Simulation summary

| compound | space group | theory | remark | result |
|---|---|---|---|---|
| HgGaAlSe4 | I-4 | r2SCAN+rVV10 | - | crystallographic density Dx 5.76 g/cm^3; cohesive energy 3.31 eV per atom |
| MgPd6Pb | Fm-3m | r²SCAN | - | line resistivity at 8 nm linewidth and 300 K (square cross-section, r2SCAN) 34.9 micro-ohm cm |
| Ba2MgMoN4 | P3_121 | HSE06 | - | calculated smallest direct gap 3.36 eV |
| Zn4SbPI2 | I-4 | r²SCAN | - | heat of formation -0.36 eV per atom |
| cubic perovskite cesium calcium fluoride | - | r²SCAN | - | static relative permittivity 8.1 |
| YSn3Te4 | Pm-3m | r²SCAN | - | crystallographic density Dx 6.21 g/cm^3; E_hull (compound itself excluded from the hull) 155 meV/atom; cohesive energy 3.41 eV per atom; density of states at the Fermi energy 0.76 per eV per atom |
| Be10P2Se7 | I-4m2 | r2SCAN+rVV10 with independent particles and HSE06's gap, where absorption reaches 1 per μm | 1.00 eV above the gap | threshold energy hν for an absorption coefficient of 1 per micron 3.12 eV |
| KRhO2 | R-3m | r²SCAN | - | heat of formation -1.28 eV per atom |
| La2HgO2Se2 | P4_2/nmc | HSE06 | - | calculated smallest direct gap 2.27 eV |
| PdBe2Al | Fm-3m | r²SCAN | - | mean atomic volume 11.3 A^3/atom |
| CaAg2S2 | P-3m1 | a fit to the RPA's screening (on r2SCAN's bands) | - | screening wavenumber 1.33 Å⁻¹ |
| PbSnTa2S4 | P-3m1 | GGA-PBE | - | heat of formation -0.87 eV per atom |